amorphous InGaZnO4 (cooled at 3 K/ps), Ga atom (bonded to 4 O; 2.90 Å from the defect) at an O vacancy holding one H (charge -1; as H on metal; the missing O was bonded to 2 In, 1 Ga and 1 Zn; nearest metals Zn at 1.7 Å, Ga at 1.7 Å, In at 2.0 Å, In at 2.3 Å and Zn at 3.2 Å) by r2SCAN (remark: such values missed their lab check; a learned potential made the glass; it may ionize in a larger cell; metals trap two of the electrons, and in HSE06 such forms are almost never as stable as charge +1) -> C_Q(⁷¹Ga) -18.4 MHz, asymmetry parameter η of the electric field gradient tensor 0.54
TiCl4 adsorbed on AlN(0001), with OH on three in four of the top Al atoms and H2O on the rest, coverage 1.00 per nm², intact by RPBE-D3//r2SCAN+rVV10 (remark: not checked against measurements; the slab has an unscreened polarization field; the surface is metastable, as it has a lower form; a bond of the surface opens) -> E_slab+ads − E_slab − E_ads,free -0.22 eV
CHCH2CHC* on Ir(211) by RPBE//rev-vdW-DF2 (remark: the same calculation in rev-vdW-DF2 missed its lab check) -> E_form using CH4 gas and H2 gas as references 4.58 eV
Ir_2 cluster on α-cristobalite SiO2(101) (4.9 NH2/nm²) by r2SCAN+rVV10 (remark: the surface is metastable, as it has a lower form; this method missed its lab check; reactions weren't searched for, so a lower one may exist) -> energy difference E(surface bonds broken) − E(lowest intact form) -1.11 eV
amorphous In-Zn mixed oxide with a molar In-to-Zn ratio of 1:2, O atom (bonded to 4 In; 3.14 Å from the defect) at an O vacancy holding one H (charge +1; as H on metal; the missing O was bonded to 3 In and 1 Zn; nearest metals Zn at 2.1 Å, In at 2.1 Å, In at 2.6 Å, In at 3.1 Å and In at 3.2 Å) by LAK on r2SCAN geometries (remark: such values missed their lab check; a learned potential made the glass) -> C_Q(¹⁷O) 4.11 MHz
near-interfacial V_O in an amorphous HfO2/In3GaZn2O8 bilayer, both layers amorphous, 2.9 Å into the amorphous In3GaZn2O8 from interface 1, total charge 0, reaction: the O vacancy + H2 → 2 H on its cations by r2SCAN+rVV10 (remark: one path at one site in one model; the reactants have a lower arrangement; not checked against measurements) -> ΔE_IS vs. neutral site + H2(g) 0.82 eV
F2 over fluorinated m-HfO2(001) (7.6 F_br per nm²), undissociated, 0.95 molecules/nm² by rev-vdW-DF2//r2SCAN+rVV10 (remark: not checked against measurements; one of several forms of this termination; the surface is metastable, as it has a lower form; at best metastable, as a reacted form is lower in r2SCAN+rVV10) -> E_slab+ads − E_slab − E_ads,free -0.19 eV
wurtzite ZnO in P63mc, In on Zn's site, in the growth that favours it most, with chemical potentials relative to the elements of -0.02 eV for In and -0.21 eV for Zn by r2SCAN with HSE06 band edges (remark: not checked against measurements) -> formation energy E_f of the defect with charge +1 for a Fermi level at the top of the valence band -2.00 eV, energy of defect formation with the Fermi level at the gap centre -0.73 eV
nickel disilicide in Fm-3m, substitutional C (C_Ni) in the off-centre configuration by RPBE (remark: not checked against measurements; the real crystal may never be dilute in its defects) -> E_f − E_f,min for C sites, Ni-rich limit bounded by zero native defect formation energy 0.00 eV, E_f − E_f,min for C sites, Si-rich limit bounded by zero native defect formation energy 0.00 eV, E_f − E_f,min for C sites at mid-range chemical potentials 0.00 eV
gas-phase dissociative ionization e⁻ + Ni(CO)3(PMe3) → Ni(CO)3 + PMe3⁺ + 2 e⁻ by r2SCAN-D4//ωB97X-D3(BJ) (remark: not checked against measurements) -> thermochemical reaction threshold ΔE(0 K) 9.17 eV
gaseous WCl5(SMe2)⁻, triplet, anion of: pentachloro(dimethyl sulfide)tungsten by ωB97M-V//ωB97X-D3(BJ) (remark: the singlet is spin-contaminated, so the true gap is probably about twice this) -> singlet–triplet splitting ΔE_ST (singlet minus triplet, no ZPE) 0.32 eV
bare cubic TaN(100), distorted, reaction MoO2Cl2 → MoOCl2* + O*, 1.54 nm² supercell, gas pressure 10 Pa by transition-state theory on rev-vdW-DF2//r2SCAN+rVV10 (remark: this method missed its lab check on sticking probabilities; a higher saddle may lie on the way; its electronic state is in doubt; other bonds change too; the ideal slab's distortion is peculiar to this cell; the saddle may be that of another motion; with estimated vibrations) -> log10(k/s⁻¹) from the adsorbed state at 250 °C 0.8